When the Si-O bond-breaking step in wet etching of low-k OSG (modeled by the Si(CH<sub>3</sub>)(OH)<sub>2</sub>-OSiH<sub>3</sub> cluster) by HF plus H<sub>3</sub>O⁺ in water (associative mechanism, 3 additional explicit waters, preformed etchant complex at 1 mol/L) is calculated with r2SCAN-D4/SMD//B3LYP-D4 (remark: this method missed its lab check), the Gibbs free energy of the reactant complex relative to the separated reactants at 25 °C is 21.5 kJ/mol, the free energy of TS1 with respect to the isolated reactants at 25 °C (Si–F formation with 3 H transfers) is 60.7 kJ/mol, the ΔG(INT1, adduct) at 25 °C relative to separated reactants is 26.6 kJ/mol, the TS2 free energy referenced to the free reactants (H-transfer step, T = 25 °C) is 49.4 kJ/mol, the Gibbs free energy change from the separated reactants to the second intermediate, an adduct, at 25 °C is 49.8 kJ/mol and the G(product complex) − G(separated reactants) at 25 °C is 8.1 kJ/mol.
When rutile TiO2 with 4 Te for Ti in 8 formula units (one quasi-random cell, stress-free, space group P1) is calculated with r2SCAN+rVV10 (remark: not checked against measurements; functionals give different forms of the rutile cell), the ECN of Te is 3.6, the maximum displacement of tellurium atoms from their ideal sites is 0.34 angstrom and the maximum displacement of oxygen atoms from their ideal sites is 0.59 angstrom.
We ran r²SCAN on a phosphorus-for-oxygen substitution in alpha-aluminum(III) oxide (space group R-3c, No. 167) (total magnetic moment 0 μB for q = +3 and 1 μB for q = +2, metastable configuration at q = +3) (remark: it has rearranged away from the named sites; one charge is never the lowest (negative U); such values missed their lab check) and found that its emission linewidth at 0 K for electron capture by the +3 charge state is 0.77 eV.
When the hcp Ru(0001) / D023 Al3Zr(114) junction (stacking from bottom to top, 28:3 coincidence cell, strain ≤ 1.1%, close-packed rows rotated by 13° from one crystal to the next) is calculated with RPBE (remark: the same calculation in r2SCAN missed its lab check; an idealized interface), the W<sub>ad</sub> of the Ru/Al<sub>3</sub>Zr interface with Ru below is 3.26 J m⁻².
We ran r2SCAN ΔSCF on a rhodium-for-zirconium substitution in monoclinic zirconium(IV) oxide (charge -1, atom: Zr with 7 O at 2.06 to 2.30 Å, 3.6 Å from the defect) (remark: such values missed their lab check, which had only other elements) and found that its change in zirconium 3d binding energy from its perfect-crystal value is -0.41 eV, its initial-state Zr 3d binding-energy shift with respect to the pristine crystal is -0.36 eV and its screening contribution to the Zr 3d binding-energy shift with respect to the pristine crystal is -0.05 eV.
We ran r²SCAN on an O atom (neighbours Ga at 1.79 Å (which has 3 O), Ga at 1.90 Å (5 O), Ga at 2.21 Å (5 O); 2.64 Å from the defect) at an O vacancy holding one H (charge 0; as H on metal; the missing O was bonded to 3 Ga; nearest metals Ga at 1.1 Å, Ga at 1.8 Å, Ga at 3.0 Å, Ga at 3.5 Å and Ga at 3.7 Å) in Ga<sub>2</sub>O<sub>3</sub> (amorphous) (remark: a learned potential made the glass; this form is never the stable one in HSE06) and found that its l = 0 component of the spin population in the atom's PAW augmentation sphere is 0.004 electrons and its p-orbital spin population in the atom's PAW sphere is 0.091 electrons.
When atomic C adsorbed on Ir(111) is calculated with rev-vdW-DF2, the total net Bader charge summed over the adsorbate atoms is -0.46 e, the change in work function due to adsorption of one adsorbate per 1.03 nm² is 0.03 eV and the ω<sub>max</sub> of the adsorbate (harmonic) is 588 cm⁻¹.
We ran DD-RSH-CAM on a cadmium-for-indium substitution in IGZO (space group R3m, No. 160) and found that its shortest Cd–O bond length, q = +1 is 2.21 angstrom, its off-centre displacement of the Cd atom at charge +1 is 0.08 angstrom, its shortest Cd–O bond length, q = 0 is 2.22 angstrom, its off-centre displacement of the Cd atom at charge 0 is 0.13 angstrom, its shortest Cd–O bond length, q = -1 is 2.29 angstrom and its off-centre displacement of the Cd atom at charge -1 is 0.03 angstrom.
We ran optB88-vdW//r2SCAN+rVV10 on the reaction Hf(NEtMe)4 → C12H31HfN4* + H* (by C-H scission; Hf(NEtMe)4 = tetrakis(ethylmethylamido)hafnium) at a full inhibitor layer of (dimethylamino)trimethylsilane (bound by SiMe3(NMe2) → SiC5H14N* + ½ H2; 2.0 per nm²) on bare W(110) (1.48 nm² cell) (remark: not checked against measurements; its electronic state is in doubt; the inhibitors move aside, over an unknown barrier) and found that its activation energy from the adsorbed state is 1.43 eV.
We ran rev-vdW-DF2//r2SCAN+rVV10 on Cr(CO)<sub>6</sub> adsorbed on the amorphous SiO<sub>2</sub> surface carrying 4.1 OH per square nanometre (coverage 0.69 × 10¹⁴ cm⁻², molecular state) (remark: the same calculation in r2SCAN+rVV10 missed its lab check; one small patch, and a learned potential made the glass; the surface is metastable, as it has a lower form) and found that its binding energy to the surface (negative if bound) is -0.62 eV.
We ran r2SCAN+rVV10//rev-vdW-DF2 on TiCl<sub>3</sub> adsorbate on Al<sub>3</sub>Ti(110), Al-terminated (remark: the same calculation in rev-vdW-DF2 missed its lab check on binding energies; may include the slab's own magnetism) and found that its adsorption free energy in the harmonic approximation at 200 °C and 10 Pa is -1.31 eV, its adsorption free energy in the harmonic approximation at 300 °C and 10 Pa is -1.04 eV and its adsorption free energy in the harmonic approximation at 400 °C and 10 Pa is -0.77 eV.
We ran r2SCAN+rVV10 on rescaled rev-vdW-DF2 geometries on one indium atom incorporated on the silicon sublattice in the outermost plane of the silicon-terminated (011) face of PtSi (shortest axis b, longest axis c) (remark: the same calculation in rev-vdW-DF2 missed its lab check on pure metals) and found that its In-on-Si defect formation energy E<sub>f</sub> (chemical potentials: gas-phase InH<sub>3</sub> − 3/2 H<sub>2</sub> for In, elemental solid for Si) is -2.43 eV and its ΔE<sub>seg</sub> (this site minus the equivalent site at 5.1 Å depth) is -0.92 eV.
When the reaction MoCl5 → MoCl4* + Cl* at a full inhibitor layer of (dimethylamino)trimethylsilane (bound by SiMe3(NMe2) → SiC5H14N* + ½ H2; 1.9 per nm²), less one molecule per cell, on bare ruthenium(0001) (1.57 nm² surface unit cell) is calculated with r2SCAN+rVV10, the transition-state Bader charge of the reacting Ru atom is 0.08 e, the transition-state Bader charge of the reacting Mo atom is 1.34 e and the transition-state Bader charge of the reacting Cl atom is -0.51 e.
We ran r²SCAN on substitutional Ca solute on the Zn site at a coherent (111) twin boundary in zinc monoselenide (space group F-43m, No. 216) (rotation twin, q = 0) (remark: not checked against measurements) and found that its E<sub>seg</sub> at the site nearest the fault plane, negative for binding is -0.032 eV, its ΔE<sub>seg</sub> (most favorable site near the fault, negative = segregation favored) is -0.065 eV and its change in fault energy per 1% of sites, estimated for a dilute random solid solution is -0.9 mJ/m².
When the gas-phase ligand exchange GeCl4 + AlH3 → GeHCl3 + AlH2Cl is calculated with PW6B95-D3(BJ)//ωB97X-D3(BJ) (remark: not checked against measurements; part of the path wasn't followed, so the barrier may be higher), the ΔH‡ (298 K, singlet, vs. separated reactants) is -15.7 kJ/mol.
We ran RPBE on PBEsol geometries on Mn on Cu's site at the 1/2⟨110⟩ edge dislocation in Cu (space group Fm-3m) (Burgers vector 1/2⟨110⟩, line along ⟨112⟩, glide plane (111), one defect per 8.7 Å of line) (remark: the same calculation in r2SCAN missed its lab check) and found that its binding energy to the dislocation (positive = attractive) is 0.10 eV.
We ran ωB97M-V/SMD//B3LYP-D4 on aqueous Si-Ge oxidation by CH3CO3H (SiGe cluster model: Si(SiH<sub>3</sub>)<sub>2</sub>(OH)-GeH<sub>3</sub>) (multistep oxidation in 1 M etchant with 3 extra explicit solvent waters) (remark: this method missed its lab check) and found that its Gibbs free energy of the reactant complex relative to the separated reactants at 25 °C is 17.9 kJ/mol, its free energy of TS1 with respect to the isolated reactants at 25 °C (Si–O formation with 2 H transfers) is 81.9 kJ/mol, its ΔG(separated reactants → intermediate adduct) at 25 °C is 74.3 kJ/mol, its relative Gibbs energy of TS2 at 25 °C (forming Ge–O, breaking Si–Ge and O–O, separated reactants = 0) is 88.1 kJ/mol and its G(product complex) − G(separated reactants) at 25 °C is -432.9 kJ/mol.
We ran ωB97M-V/C-PCM//B3LYP-D4 on the oxidation of the germanium model compound GeH(OH)<sub>2</sub>–GeH<sub>3</sub> at its Ge–Ge bond by the HO<sub>2</sub>⁻ anion in water (multistep oxidation in 1 M etchant with 3 extra explicit solvent waters) (remark: this method missed its lab check; probably too high, as this functional overestimates saddles with a long O-O bond; ωB97M-V's barriers for Ge and SiGe are far above those from measured etch rates) and found that its overall free-energy barrier ΔG‡ (25 °C, largest climb from the reactants or any earlier minimum) is 67.9 kJ/mol and its log10 of the reaction rate per bond in 1/s from the Eyring equation at 25 °C with 1 M etchant is 0.9.
When a C atom (in CH3; bonded to 3 H, and to O of the surface) of reacted CH2 (turned into CH3 (with H from the slab, on O)) on hydroxylated monoclinic HfO2(-111), with 2.3 terminal OH and 2.3 bridging OH per nm² (coverage 0.76 per nm²) is calculated with PBEsol ΔSCF on r2SCAN+rVV10 geometries (remark: not checked against measurements; other products may be lower), the E<sub>B</sub>(C 1s) − E<sub>B</sub>(C 1s of C bonded to 4 H in gas-phase CH<sub>4</sub>) is 0.06 eV.
When the gas-phase dissociative ionization e⁻ + SnHEt3 → SnHEt2 + C2H5⁺ + 2 e⁻ is calculated with r2SCAN-D4//ωB97X-D3(BJ) (remark: not checked against measurements), the thermodynamic threshold (T = 0 K) is 10.72 eV.
We ran r2SCAN+rVV10 on a freestanding HfO<sub>2</sub> membrane with (100) faces and 6 cation layers, derived from the polar oIII polymorph (Pca2_1) (La-doped in the outermost cation plane, 2 Hf replaced and 1 O removed per 1×2 cell of 51 Å², no adsorbates, polar axis c) (remark: not checked against measurements; the doped film is only metastable) and found that its solution energy (hexagonal La<sub>2</sub>O<sub>3</sub> consumed, monoclinic HfO<sub>2</sub> formed) is -0.558 eV per La and its change in vacuum-level offset upon doping (face nearer the dopants minus far face) is -2.11 eV.
We ran r2SCAN+rVV10 on rescaled rev-vdW-DF2 geometries on Cl in place of one Si atom in the top plane of the Ni/Si-terminated NiSi(111) surface (axes b < a < c) (remark: the same calculation in rev-vdW-DF2 missed its lab check on pure metals; metastable, as the impurity lies lower away from the site) and found that its Cl-for-Si substitutional energy with μ(Cl) = E(HCl, gas) − ½E(H<sub>2</sub>, gas) and μ(Si) = E(solid Si) per atom is 0.28 eV and its ΔE<sub>seg</sub> (this site minus the equivalent site at 4.9 Å depth) is -2.91 eV.
We ran scalar-relativistic ωB97M-V on the W–Tl pair (neutral atoms, isolated) (lowest state found, head-on (180° c.m. scattering), c.m. energies) (remark: not checked against measurements) and found that its closest-approach distance at 300 eV is 1.027 angstrom, its closest-approach distance at 1000 eV is 0.782 angstrom and its closest-approach distance at 3000 eV is 0.590 angstrom.
We ran rev-vdW-DF2 on the reaction AlH(N(CH3)2)2* → AlH(N(CH3)2)* + N(CH3)2* on Al-terminated γ-TiAl(110) (remark: this method puts whole depositions too far uphill) and found that its reaction energy for separately adsorbed reactants and products is 0.33 eV.
When a C atom (in CO2; bonded to 2 O, and to C of the surface) of reacted CO2 (turned into C2H3O2 (with CH3 from the slab, on Si)) on Si(111), with one CH3 on each top Si atom (coverage 0.87 per nm²) is calculated with HSE06 ΔSCF on r2SCAN+rVV10 geometries (remark: other products may be lower; less sure, as electrons probably drifted into a level that the hole pulls down), the C 1s XPS binding energy referred to the vacuum level of the surface before adsorption and calibrated to a single measured peak is 292.44 eV.
When Si randomly substituted for W in tungsten monocarbide (space group P-6m2, No. 187) (6% of W sites, equivalent to 2.9 per 100 total lattice sites) is calculated with r2SCAN on PBEsol geometries, the approximate percentage of the projected density of states at E<sub>F</sub> on W atoms is 82 %, the approximate percentage of the projected density of states at E<sub>F</sub> on C atoms is 17 % and the approximate percentage of the projected density of states at E<sub>F</sub> on Si atoms is 1 %.
We ran r2SCAN + Boltzmann transport with electron-phonon scattering on 1H-AlCaSi (space group P-6m2, No. 187) (remark: this method missed its lab check on Hall coefficients for a constant mean free path; the phonons aren't converged) and found that its low-field Hall coefficient R<sub>0</sub> for H ∥ a at T = 295 K is 0.354 ×10⁻¹⁰ m³/C, its normal Hall coefficient at 295 K in a weak magnetic field parallel to c (negative for n-type conduction) is -2.43 ×10⁻¹⁰ m³/C, its orientationally averaged weak-field ordinary Hall coefficient at 295 K is -0.574 ×10⁻¹⁰ m³/C and its μ<sub>Hall</sub> (295 K, e-ph scattering only, from direction-averaged quantities) is 1.2 cm² V⁻¹ s⁻¹.
We ran a mean-field microkinetic model on rev-vdW-DF2 (worse than guessing on published processes) on thermal ALD of IrAl on Al/Ir-terminated IrAl(110) from Ir(C2H4)2Cp, then Al(N(CH3)2)3, then H2 (doses: 10 Pa for 2 s then 100 Pa for 10 s then 100 Pa for 10 s, with 5 s purges) (remark: this model missed its lab check; the model has no sink for the precursor's carbon, so any that stays limits growth; self-limited growth) and found that its net growth per cycle (GPC) of Al at 300 °C is 1.9 atoms/nm² and its net growth per cycle (GPC) of Ir at 300 °C is 1.9 atoms/nm².
We ran rev-vdW-DF2 on CH<sub>3</sub> on CH<sub>3</sub>-precovered Mo(110) (precoverage 7.1 nm⁻²) (1.12 nm² surface supercell) (remark: this method missed its lab check on clean surfaces) and found that its ΔE<sub>ads</sub> (negative for stable adsorption) is -1.90 eV and its change in adsorption energy relative to the clean surface (positive = weaker binding) is 0.78 eV.
When the dissociation of adsorbed HCl into adsorbed Cl and H on Al-terminated Al<sub>3</sub>Ta(110) is calculated with r2SCAN+rVV10//rev-vdW-DF2 (remark: not checked against measurements), the reaction energy for separately adsorbed reactants and products is -1.33 eV.
We ran RPBE//rev-vdW-DF2 on CH<sub>3</sub>N(CH<sub>2</sub>)CH<sub>2</sub>CH(CH<sub>3</sub>)O_ads on nickel (111) (remark: the same calculation in rev-vdW-DF2 missed its lab check) and found that its ΔE<sub>form</sub> (ref. CH<sub>4</sub>(g), NH<sub>3</sub>(g), H<sub>2</sub>O(g), H<sub>2</sub>(g)) is 6.64 eV.
We ran r2SCAN+rVV10 on the ligand transfer F* + Si(CH3)4 → CH3* + SiF(CH3)3, which hands CH3 to a top La atom (originally bonded to 9 F) on LaF<sub>3</sub>(0001) surface (surface unit cell of 1.33 nm²) (remark: not checked against measurements) and found that its E<sub>ads</sub> before reaction (negative = bound) is -0.53 eV.